First-principles data

With r²SCAN, we obtain for Co substituting for Pb (Co(Pb)) in orthorhombic PbZrO3 (lead zirconate) (space group Pbam, no. 55) (Wyckoff site 4g, coordinated by 4 O atoms, average bond length 2.50 Å) a QTAIM charge of the Co atom with the defect in the -3 charge state of 0.11 e. With rev-vdW-DF2 on r²SCAN+rVV10 geometries, we obtain for single V atom on freestanding monolayer 1H-MoSe2 with one Mo and three adjacent Se atoms removed from the upper face (remark: not checked against measurements; leaving the opening costs more) a permeation barrier through the sheet from the upper side, relative to the adsorption site where the atom lands of 0.76 eV and a ΔE‡ for upward passage through the sheet, relative to the landing site on the lower face of 0.76 eV. Calculations on an additional tungsten atom in the amorphous LaAlO3 matrix (charge q = +3, E_F − E_VBM = E_g/2, mean of the per-cell minimum-energy sites) with r²SCAN+rVV10 on r²SCAN geometries (remark: not checked against measurements; a learned potential made the glass) yield a solution energy relative to bulk W of 1.73 eV and a solution energy (atomic W reference) of -6.62 eV. Calculations on the reaction AsH2C(CH3)3(g) + Cl* → AsHC(CH3)3* + HCl(g) (exchange with a surface group; the molecule's H atom bonds to the surface group's Cl atom, and the rest of the molecule stays on the surface) at a surface Ga atom on otherwise clean GaAs(110) (a neighbouring As bears H, 1.35 nm² cell) with rev-vdW-DF2//r²SCAN+rVV10 (remark: not checked against measurements; no saddle was found) yield an activation barrier relative to the adsorbed state of 1.59 eV. With r²SCAN+rVV10//rev-vdW-DF2, we obtain for AlH(CH3)2 on Al/Ir-terminated IrAl(110) in the presence of preadsorbed chlorine (7.8 × 10¹⁴ atoms/cm²) (cell cross-section 1.02 nm^2) (remark: the same calculation in rev-vdW-DF2 missed its lab check on clean surfaces; an adsorbed state may be short-lived; it may split as it lands; a bond is so stretched that an adsorbate may be little more than its pieces; it binds differently on the clean surface) a coverage-induced change in adsorption energy from the clean surface (positive if weaker) of 1.30 eV. With r²SCAN ΔSCF, we obtain for a metal with a share of the trapped electrons at an O vacancy holding one H (charge -1; with two electrons trapped on metals) in amorphous indium gallium zinc oxide with an atomic ratio of In:Ga:Zn = 3:2:1 (remark: not checked against measurements; a learned potential made the glass; without the cell's charged background, about 0.2 eV higher per unit of positive charge; most sites may ionize in a larger cell; some sites include a lasting rearrangement of the glass; most sites are probably less stable than at charge +1) a Ga 2p binding energy minus its mean value in the defect-free film (averaged over 18 Ga sites) of -0.44 eV, a Ga 2p XPS binding-energy shift from the element's average in the defect-free film (lowest of 18 sites occupied by Ga) of -0.91 eV, a Ga 2p BE shift vs. the defect-free film's Ga mean (highest of 18 sites occupied by Ga) of 0.07 eV, an average Ga 2p binding energy shift of the 13 Ga atoms coordinated by 3 O, with respect to the Ga average in the defect-free film of -0.51 eV, an average Ga 2p binding energy shift of the 3 Ga atoms coordinated by 4 O, with respect to the Ga average in the defect-free film of -0.14 eV and an In 3d binding energy minus its mean value in the defect-free film (averaged over 39 In sites) of -0.43 eV. Calculations on a Ga atom (bonded to 4 O; 2.96 Å from the defect) at an O vacancy (charge +2; the missing O was bonded to 1 Ga and 2 Zn; nearest metals Zn at 2.3 Å, Zn at 2.4 Å, Zn at 2.9 Å, Ga at 3.0 Å and Ga at 3.1 Å) in amorphous indium gallium zinc oxide with an atomic ratio of In:Ga:Zn = 1:3:6 with HSE06 on r²SCAN geometries (remark: such values missed their lab check; a learned potential made the glass; includes a lasting rearrangement of the glass) yield a C_Q (e²qQ/h) of ⁷¹Ga of 9.1 MHz. With LC-ωPBE-D3(BJ)/SMD//B3LYP-D4 with no outer waters and a literature proton hydration energy, we obtain for the aqueous deprotonation step [Ta(C2O4)(OH)4]⁻ → [TaO(C2O4)(OH)3]²⁻ + H⁺ (ligand, in any protonation state: oxalate) (remark: the same calculation in ωB97M-V/SMD missed its lab check; the method's mean absolute error on like measurements is 4.1 log units) a pK_a at 25 °C of 8.9. Calculations on the gas-phase ligand exchange TiH2Cl2 + AlH3 → TiH3Cl + AlH2Cl with collision-limit rate theory on CCSD(T)//ωB97X-D3(BJ) (remark: not checked against measurements; no saddle was found, and the real rate may be far lower; the pair may be trapped as a complex) yield a log10 of the upper-bound bimolecular rate constant in cm³/(molecule·s) at 100 °C (high-pressure limit) of -16.2, a log10 of the upper-bound bimolecular rate constant in cm³/(molecule·s) at 200 °C (high-pressure limit) of -14.6, a log10 of the upper-bound bimolecular rate constant in cm³/(molecule·s) at 300 °C (high-pressure limit) of -13.5 and a log10 of the upper-bound bimolecular rate constant in cm³/(molecule·s) at 400 °C (high-pressure limit) of -12.8. Calculations on atomic N adsorbed on α-quartz SiO2(0001) with 9.7 F per nm² (coverage 0.70 per nm²) with RPBE-D3//r²SCAN+rVV10 (remark: not checked against measurements; at best metastable, as a reacted form is lower in r2SCAN+rVV10) yield an E_ads (negative for stable adsorption) of -0.06 eV and an adsorption energy with respect to 1/2 N2(g) of 5.00 eV. With r²SCAN, we obtain for the C-Al pair (C(O)–Al(Hf)) in HfZrO4 (HZO) (space group Pc, no. 7) (polar orthorhombic phase, Hf and Zr in alternate (001) planes, charge +3, at a 3-fold site of O, C1 symmetry, local vibrational mode: the highest of 3) (remark: its lab check passed, but had no case like this) a harmonic vibrational frequency shift on substituting ¹³C for the defect's ¹²C of -32.4 cm-1 and a harmonic isotopic shift on replacing ¹⁶O with ¹⁸O at a site 1.29 Å from the defect's C of -21.3 cm-1. With GGA-PBEsol, we obtain for antipolar orthorhombic (Pbca) ZrO2 with Sr on 6.25% of the cation sites and compensating vacancies on 3.12% of the O sites (clamped to the polar phase's (111) plane at 0% biaxial strain, in its own lowest orientation, one quasi-random Zr30Sr2O62 cell) (remark: not checked against measurements) a short lattice constant of the pseudocubic cell of 5.041 Å, an intermediate axis length of the pseudocubic unit cell of 5.159 Å and a longest edge of the pseudocubic cell of 5.265 Å. With r²SCAN+rVV10, we obtain for the removal of one surface atom as SrF2(g) on tetragonal SrTiO3(001) with TiO2 termination, initially bare, after uptake of 2.5 HF/nm² (1.21 nm^2 surface supercell) (remark: not checked against measurements; a rebuilt layer, which a real surface needn't reach; an upper bound) a ΔE_rem (minimum over sites found, any ligands supplied by the surface) of 5.18 eV. With r²SCAN on HSE06 geometries, we obtain for Os on Al's site in alpha-Al2O3 (space group R-3c) (charge +1, spin 1, about C1 symmetry, nucleus: Al with 6 O at 1.83 to 2.00 Å, 2.87 Å from the atom with the most spin) (remark: not fully relaxed) a ²⁷Al quadrupolar coupling constant of -2.59 MHz and an atomic spin population (Voronoi partitioning) of 0.004 electrons. Calculations on In substituting for Sn (In(Sn)) in rutile tin dioxide (space group P42/mnm, no. 136) (charge 0, spin 1/2, about Cs symmetry, nucleus: Sn with 6 O at 1.99 to 2.15 Å, 2.15 Å from the atom with the most spin) with DD-PBE0 on HSE06 geometries (remark: the isotropic part lacks core polarization) yield an isotropic component of the tin-119 hyperfine tensor of 114 MHz and an A_dip(¹¹⁹Sn) (A∥ = A_iso + 2A_dip) of 4.51 MHz. With rev-vdW-DF2, we obtain for the reaction MoH2Cp2* → MoH2(cyclo[CCHCHCHCH])(Cp)* + H* on Si-terminated tetragonal MoSi2(112) precovered with 3.6 N(CH3)2 per nm² (cell cross-section 1.65 nm^2) (remark: this method missed its lab check on clean surfaces' barriers) an activation barrier relative to the adsorbed reactant of 1.38 eV and a saddle-point energy with respect to the gaseous reactant of 0.90 eV. Calculations on an In atom (bonded to 5 O; 3.47 Å from the defect) at an O vacancy with one H 2.0 Å away (charge -1; as H on metal; the missing O was bonded to 3 In; the metals nearest to the vacant site are In at 1.7 Å, In at 1.7 Å, In at 2.2 Å, Ga at 3.6 Å and Ga at 3.6 Å) in amorphous indium gallium zinc oxide with an atomic ratio of In:Ga:Zn = 3:1:2 with r²SCAN (remark: such values missed their lab check, which had only other elements; a learned potential made the glass; metals trap two of the electrons, and in HSE06 such forms are almost never as stable as charge +1) yield a QCC C_Q for In-115 of 166 MHz and a η_Q of 0.12. Calculations on the vacancy-P pair (V(Hf)–P(Si)) in zircon-type hafnium silicate (lowest-energy structure taken separately for each charge) with HSE (remark: not checked against measurements) yield a change in charged-state formation energy at E_F = VBM, q = -1, hydrostatic ΔV/V = -1.5% of 66 meV, a change in charged-state formation energy at E_F = VBM, q = -1, hydrostatic ΔV/V = +1.5% of -125 meV, a strain-induced shift in formation energy under -2% in-plane biaxial strain on (001), q = -1, E_F = E_VBM of -32 meV, a strain-induced shift in formation energy under +2% in-plane biaxial strain on (001), q = -1, E_F = E_VBM of -336 meV, a change in defect formation energy at -1% strain under uniaxial stress along [100] for charge state -1, most favorable orientation, Fermi level at the VBM of -48 meV and a change in defect formation energy at +1% strain under uniaxial stress along [100] for charge state -1, most favorable orientation, Fermi level at the VBM of -123 meV. Calculations on an ordered monolayer of the alcohol C8H18O (R-OH → RO* + ½ H2, R = octyl) on bare Ag(111) (4.63 molecules per nm², 1 per cell) with r²SCAN+rVV10 on rev-vdW-DF2 geometries (remark: not checked against measurements) yield a monolayer formation energy per molecule from the uncoated substrate and the vapor (negative values favorable) of -0.54 eV and a Φ_bare of 4.53 eV. With rev-vdW-DF2, we obtain for CH3OH adsorbed on Ru(0001) precovered with 9.8 O per nm² (1.02 nm² cell) a net atoms-in-molecules (AIM) charge of the adsorbate of 0.12 e, a ΔWF on adsorption of -0.89 eV and a top harmonic vibrational frequency of the adsorbed species of 3441 cm-1. Calculations on an O atom (of a hydroxyl; neighbours Zn at 2.05 Å (which has 5 O), Zn at 2.09 Å (5 O), In at 2.27 Å (6 O); H at 1.014 Å; 1.01 Å from the defect) at interstitial H (charge -1; as a hydroxyl; nearest metals Zn at 2.2 Å, In at 2.4 Å, In at 2.6 Å, Zn at 2.7 Å and Zn at 2.8 Å) in amorphous indium gallium zinc oxide with an atomic ratio of In:Ga:Zn = 2:1:3 with LAK ΔSCF on r²SCAN geometries (remark: a learned potential made the glass; it may ionize in a larger cell; metals trap two of the electrons, and in HSE06 such forms are almost never as stable as charge +1; without the cell's charged background, about 0.2 eV higher per unit of positive charge) yield an O 1s BE shift vs. mean O BE of the defect-free film of 0.93 eV. Calculations on gaseous SnF3I (name: trifluoroiodotin) with G0W0@ωB97X-D3(BJ)//ωB97X-D3(BJ) (remark: not checked against measurements) yield an electron binding energy of occupied level 8, numbered downward from the highest with degenerate levels taken together of 23.0 eV and an electron binding energy of occupied level 9, numbered downward from the highest with degenerate levels taken together of 36.3 eV. Calculations on the aqueous cleavage of the Si-O bond of Si(CH2Cl)(CH3)2-OSiH3 (a cluster model of a silylated oxide or low-k film) by HF (3 further explicit waters, etchant at 1 mol/L, associative path) with PBE0-D3(BJ)/SMD//B3LYP-D4 (remark: this method missed its lab check; in ωB97M-V/SMD it lies below a neighboring minimum, so is no barrier from that side) yield a ΔG(separated reactants → TS1) for Si-F formation with 2 H transfers at 25 °C of 103.4 kJ mol⁻¹ and a Gibbs free energy of TS2 (Si–O bond cleavage with 2 H transfers) relative to the separated reactants at 25 °C of 99.2 kJ mol⁻¹. With rev-vdW-DF2, we obtain for the bond scission of adsorbed CHCHCHCHCH that gives CHCHCHCHC* and H* on platinum (111) (remark: not checked against measurements) a surface reaction energy ΔE, each adsorbate in its own cell of -0.10 eV. Calculations on an O atom (in O2; bonded to O, and to Ge of the surface; one of 2 alike) of reacted O2 (inserted into a surface Ge-Ge bond) on (2×1)-reconstructed Ge(100) surface with each dimer atom capped by one H (0.78 nm⁻² coverage) with HSE06 ΔSCF on r²SCAN+rVV10 geometries (remark: other products may be lower; less sure, as electrons probably drifted into a level that the hole pulls down) yield a BE(O 1s) relative to E_vac of the surface prior to adsorption (single-line experimental calibration) of 535.96 eV. Calculations on Au on Sc's site in ScAl7N8 (space group Cm) (an ordered alloy) with HSE (remark: spin-orbit coupling matters here, and is left out; less sure for a partly filled d or f shell; the host's gap may be too narrow) yield a (+/0) CTL above the VBM of 1.47 eV, a (+/0) CTL below the CBM of 3.87 eV, a (0/-) CTL above the VBM of 2.27 eV, a (0/-) CTL below the CBM of 3.08 eV, a (-/2-) CTL above the VBM of 2.80 eV and a (-/2-) CTL below the CBM of 2.55 eV. Calculations on Ni(CH2CHCH)Cp adsorbed on Al-terminated NiAl(100) with RPBE//rev-vdW-DF2 (remark: the same calculation in rev-vdW-DF2 missed its lab check) yield a formation energy with Ni(s), CH4(g) and H2(g) as reference states of 8.78 eV. Calculations on an In atom (bonded to 4 O; to 5 O without the defect; 2.44 Å from the defect) at an O vacancy (charge +2; the missing O was bonded to 2 In and 1 Ga; nearest metals Ga at 2.4 Å, In at 2.4 Å, In at 2.4 Å, Zn at 3.0 Å and In at 3.6 Å) in amorphous indium gallium zinc oxide with an atomic ratio of In:Ga:Zn = 1:2:1 with r²SCAN (remark: such values missed their lab check, which had only other elements; a learned potential made the glass) yield a QCC C_Q for In-115 of -309 MHz and a η_Q of 0.25. With r²SCAN molecular dynamics, we obtain for the recoil ejection of Mg from the surface of bare MgO(100) modified by 2:1 Cl-for-O replacement (0.7/nm²) (single MD trajectory, 12.66 eV outward normal recoil of Mg (4 Mg-O, 1 Mg-Cl surface bonds, depth 2.45 Å below the top atom), cell area 1.41 nm², 0 K) a strongest attractive force pulling the magnesium atom back towards the surface of 4.54 eV/Å, a vertical rise Δz of Mg at maximum force of 1.79 Å, a polar emission angle as the Mg comes clear of the surface of 7 °, a lateral kinetic energy of the Mg atom as it clears the surface of 0.02 eV, a kinetic energy E_k of the slab as the magnesium atom comes free of the surface of 0.78 eV and a largest displacement of any substrate atom when the magnesium atom breaks free of the surface of 0.58 Å. Calculations on the Zn-Fe pair (Zn(Ga)–Fe(Ga)) in β-gallium oxide (lowest-energy structure taken separately for each charge) with DD-r²SCAN (remark: the spin is unsure; not checked against measurements) yield a relaxation volume in charge state +1 with the Fermi level at the valence band maximum of -0.6 Å3 and a ΔV_rel (q = +1, E_F = E_C) of 6.6 Å3. With ωB97M-V/SMD//B3LYP-D4, we obtain for aqueous HF2⁻-mediated cleavage of Si-O in SiF3-OAl(OH)3⁻, a cluster mimicking Al silicate (microsolvated by 3 extra waters, 1 mol/L etchant, associative route) (remark: this method missed its lab check; the change with temperature is unreliable; continuum solvation is poor at so high a charge; another path, with a much lower barrier, may be taken instead; the metal has fewer neighbors than in many solids, so may react far more easily than its film; the metal may hold too few waters; forms with a further bridge, which can be much lower, were left out) a Gibbs energy of activation at 80 °C taken as the largest increase from the reactants or any preceding minimum of 47.9 kJ mol⁻¹ and a log10 k (Eyring, per bond, k in s⁻¹, 80 °C, 1 M etchant) of 5.8. With ωB97X-D3(BJ), we obtain for the protolytic elimination of H2 from GeH2(OH)2 + H2O to form GeH(OH)3 in the gas phase an entropy of activation at 298 K with respect to the free reactants (singlet channel, 1 bar standard state) of -150.8 J/(mol K) and a ΔZPE‡ (singlet, relative to separated reactants) of -2.7 kJ mol⁻¹.